Simulation summary

hexagonal YPdAl (space group P-62m), (10-10) surface, film thickness 6.2 Å; PET-MAD-S 1.6 (machine-learned potential); surface energy 1.49 J/m2
Ag3O4 (space group P21/c), (010) surface, film thickness 4.6 Å; r2SCAN+D3(BJ) (remark: doubtful: it includes the strain energy of another functional's geometry); surface energy 1.31 J/m2
MgNb2O5 (space group Cmcm), (001) surface, film thickness 4.9 Å; MACE-MPA-0 (machine-learned potential); surface energy 0.69 J/m2
ordered Zr0.5Hf0.5O2 (space group Pmmn), (010) surface, film thickness 5.3 Å; PBE (remark: doubtful: it includes the strain energy of another functional's geometry); surface energy 1.76 J/m2
brookite (TiO2), (010) surface, film thickness 9.2 Å; PBE+U (remark: doubtful: it includes the strain energy of another functional's geometry); surface energy 1.12 J/m2; vs observed: TiO2 (brookite, Pbca): mean surface energy 1 J/m² (calorimetry)
FeNiB2 (space group Pmc21), (010) surface, film thickness 3.9 Å; r2SCAN (remark: doubtful: it includes the strain energy of another functional's geometry); surface energy 2.30 J/m2
ordered Hf0.5Ti0.5O2 (space group P2/c), (001) surface, film thickness 5.1 Å; SevenNet-0 (machine-learned potential); surface energy 1.02 J/m2
ordered In0.75Ga0.25Te (space group P-1), (010) surface, film thickness 13.9 Å; PBEsol; surface energy 0.36 J/m2
TiMoN (space group I41md), (110) surface, film thickness 4.4 Å; optB88-vdW; surface energy 2.87 J/m2
Be2GaTi3 (space group P-3m1), (10-10) surface, film thickness 14.6 Å; PBE (remark: doubtful: it includes the strain energy of another functional's geometry); surface energy 1.94 J/m2
ordered Mg0.5Zn0.5F2 (space group Cmmm), (100) surface, film thickness 6.7 Å; PBE; surface energy 0.41 J/m2
NiSi2 (space group Fm-3m), (111) surface, 6.2 Å film; LDA; surface energy 1.32 J/m2
hexagonal MoSi2, (0001) surface, film thickness 11.0 Å; PBEsol; surface energy 2.29 J/m2
Cr2SbTe (space group P-6m2), (11-20) surface, film thickness 8.0 Å; r2SCAN (remark: doubtful: it includes the strain energy of another functional's geometry); surface energy 0.74 J/m2
Hf2N2O (space group C2/m), (100) surface, 4.4 Å film; r2SCAN; surface energy 2.05 J/m2
Mg2PBr (space group R3m), (11-20) surface, film thickness 8.5 Å; PBE; surface energy 0.31 J/m2